DFT results

L10 NiFe, (1 1 0) facet, 5.2 Å film; DFT-PBEsol; mean distance to the nearest neighbour 2.444 Å; distance between the film's outermost nuclei 3.469 Å; shortest distance between two atoms 2.432 Å
CrCoSi₂ (No. 4), (0 0 1) facet, 13.7 Å film; DFT-PBE; mean distance to the nearest neighbour 2.321 Å; distance between the film's outermost nuclei 12.53 Å; shortest distance between two atoms 2.258 Å
ordered Cd₀.₅Zn₀.₅Br₂ (No. 12), sheet, 2 layers; PBE+D3(BJ); mean distance to the nearest neighbour 2.669 Å; height between the outermost atoms 9.433 Å; mean spacing of the layers 6.303 Å
Cs2TiCl6 (Fm-3m), (111) surface, 17.6 Å film; DFT-PBEsol; mean distance to the nearest neighbour 2.613 Å; distance between the film's outermost nuclei 14.55 Å; shortest distance between two atoms 2.330 Å
SnNiCu₂ (No. 11), (0 1 0) facet, 8.6 Å film; DFT-PBEsol; mean distance to the nearest neighbour 2.551 Å; distance between the film's outermost nuclei 6.873 Å; shortest distance between two atoms 2.529 Å
Na₄OBr₂ (No. 139), (0 0 1) facet, 7.3 Å film; DFT (LDA); mean distance to the nearest neighbour 2.459 Å; distance between the film's outermost nuclei 4.466 Å; shortest distance between two atoms 2.197 Å
RuMo (No. 187), (11-20) facet, 8.2 Å film; DFT-PBEsol; mean distance to the nearest neighbour 2.567 Å; distance between the film's outermost nuclei 6.594 Å; shortest distance between two atoms 2.530 Å
Mo₃Ta₃N₄ (No. 99), (1 1 0) facet, 4.3 Å film; DFT-PBEsol; mean distance to the nearest neighbour 2.083 Å; distance between the film's outermost nuclei 2.489 Å; shortest distance between two atoms 2.027 Å
CoSe (No. 194), (11-20) facet, 5.3 Å film; DFT-PBEsol; mean distance to the nearest neighbour 2.284 Å; distance between the film's outermost nuclei 3.671 Å; shortest distance between two atoms 2.240 Å
Cu₂As (No. 129), (1 0 0) facet, 3.8 Å film; DFT-r2SCAN; mean distance to the nearest neighbour 2.418 Å; distance between the film's outermost nuclei 2.443 Å; shortest distance between two atoms 2.413 Å
FeB-type MnB (Pnma), (001) surface, 6.2 Å film; DFT-PBE; mean distance to the nearest neighbour 1.923 Å; distance between the film's outermost nuclei 4.976 Å; shortest distance between two atoms 1.703 Å
AgAs2 (Pnnm), (001) surface, 11.3 Å film; DFT-PBE; mean distance to the nearest neighbour 2.535 Å; distance between the film's outermost nuclei 9.164 Å; shortest distance between two atoms 2.470 Å